First-principles data

- CsK4AgP2 (P63/mmc): r2SCAN+rVV10 occupation n_3p per P atom 4.7, occupied P 3p band center relative to the valence band maximum -0.71 eV
- BrGdO4W (P-1): DFT-r2SCAN occupation n_5d per Gd atom 1.1, occupied Gd 5d band center relative to the valence band maximum -3.83 eV, occupation n_4f per Gd atom 7.1, occupied Gd 4f band center relative to the valence band maximum -3.85 eV, occupation n_5d per W atom 3.1, occupied W 5d band center relative to the valence band maximum -5.26 eV